Crystal  Symmetry  System  Theory  Remark  Result
aluminum nitride (AlN)  -  point defect Na_Al, most stable configuration of each charge state  DFT-r2SCAN  not checked against measurements  double acceptor level (-/2-) above Ev 1.39 eV; dε(-1/-2)/dP, referenced to the VBM 3 meV/GPa; pressure coefficient of EC − ε(-1/-2) 39 meV/GPa
electron-impact dissociative attachment of SnClBr gas forming SnBr and Cl⁻  -  -  CCSD(T)//ωB97X-D3(BJ)  not checked against measurements  0 K thermochemical limit for the reaction 0.33 eV
bixbyite In2O3  Ia-3  F on O's site next to a vacancy of O, charge +1, atom: O with 4 In at 2.13 to 2.27 Å, 2.7 Å from the defect  PBEsol ΔSCF on r2SCAN geometries  such values missed their lab check; less sure, as charge may have moved towards the hole  O 1s core-level shift (CLS) referenced to the ideal bulk crystal 0.54 eV
isolated Mo adatom on a pseudomorphic Pd monolayer on Cu(111)  -  -  r2SCAN+rVV10  a lower site may have been missed; the adatom is metastable, as it's lower once it enters or rearranges the surface; the adatom is partly embedded, or the surface buckles under it; functionals disagree on its spin; the added element's arrangement is assumed  adatom–surface-atom exchange energy -2.294 eV
amorphous oxide with a metal composition of In:Ga:Zn = 4:1:1  -  In atom (bonded to 6 O; 3.36 Å from the defect) at interstitial H (charge -1; as a hydroxyl; nearest metals Zn at 2.3 Å, Ga at 2.5 Å, In at 2.5 Å, Zn at 2.7 Å and Ga at 2.8 Å)  DFT-r2SCAN  such values missed their lab check, which had only other elements; a learned potential made the glass; it may ionize in a larger cell; metals trap two of the electrons, and in HSE06 such forms are almost never as stable as charge +1  C_Q (e²qQ/h) of ¹¹⁵In -173 MHz; electric-field-gradient (EFG) asymmetry η 0.83
gallium phosphide (GaP)  -  point defect V_Ga, charge -2, spin 1/2, about C3v symmetry, nucleus: P with 4 Ga at 2.36 to 2.39 Å, 3.83 Å from the atom with the most spin, mean of 3 alike  PBEsol on HSE06 geometries  the isotropic part lacks core polarization; in a test radical the isotropic part was over 25% off the all-electron value  ³¹P Fermi contact hyperfine constant 37.3 MHz; ³¹P anisotropic hyperfine coupling constant b (A∥ = a + 2b) 16.3 MHz
free pair of neutral silicon and hafnium atoms  -  unrestricted formalism, lowest electronic state obtained  scalar-relativistic PBE0  unlike r2SCAN's  excess of α over β electrons at an interatomic distance of 1.3 Å 0.00; excess of α over β electrons at an interatomic distance of 1.6 Å 0.00
free pair of neutral potassium and barium atoms  -  lowest-lying electronic state obtained  scalar-relativistic r2SCAN  -  highest occupied one-electron energy level at an internuclear separation of 1.2 Å -2.99 eV; highest occupied one-electron energy level at an internuclear separation of 1.3 Å -2.74 eV; highest occupied one-electron energy level at an internuclear separation of 1.4 Å -2.55 eV; highest occupied one-electron energy level at an internuclear separation of 1.5 Å -2.51 eV; highest occupied one-electron energy level at an internuclear separation of 1.6 Å -2.21 eV; highest occupied one-electron energy level at an internuclear separation of 1.8 Å -1.99 eV
free pair of neutral nitrogen and niobium atoms  -  lowest electronic state found, relative to the separated-atom limit  scalar-relativistic MP2  not checked against measurements  interaction energy at a separation of 0.3 Å 2350.7 eV; interaction energy at a separation of 0.35 Å 1599.1 eV; interaction energy at a separation of 0.4 Å 1123.8 eV; interaction energy at a separation of 0.45 Å 814.3 eV; interaction energy at a separation of 0.5 Å 605.2 eV; interaction energy at a separation of 0.6 Å 347.8 eV
amorphous In-Ga-Zn oxide (In:Ga:Zn = 1:2:1)  -  O atom (bonded to 1 In and 3 Zn at 1.88 to 2.15 Å), defect-free, quenched sample 2  LAK on r2SCAN geometries  such values missed their lab check; a learned potential made the glass; the sign means little, as η is near 1  ¹⁷O quadrupolar coupling constant C_Q -1.67 MHz
SiO2 on Si(001) under 1.5% biaxial tension  -  Si atom (bonded to 1 H at 1.49 Å and 4 O at 1.69 to 1.75 Å; bonded to the added H; 4.3 Å into the amorphous SiO2 from the interface) at interstitial H (charge -1; 5.3 Å into the amorphous SiO2 from the interface) in a stack  PBEsol ΔSCF on HSE06 geometries  atoms' shifts narrowly missed their lab check; one small model of the interface; the frozen core made Si's shifts 12% too large in test molecules; includes this model's interface dipole  Si 2p binding energy shift with respect to the average in the interior of defect-free silicon 1.95 eV; Si 2p ΔBE (initial-state part, ref. mean BE inside the Si without the defect) -0.19 eV; ΔBE(Si 2p), final-state term, w.r.t. mean line inside defect-free Si 2.14 eV
antipolar orthorhombic HfO2 (space group Pbca) with an anion-site N fraction of 6.25% and a compensating O-site vacancy fraction of 3.12%  -  σ = 0, Hf32O58N4 supercell  DFT-PBEsol  not checked against measurements  shortest pseudocubic lattice parameter 5.007 angstrom; bpc (apc ≤ bpc ≤ cpc) 5.070 angstrom; longest pseudocubic axis 5.194 angstrom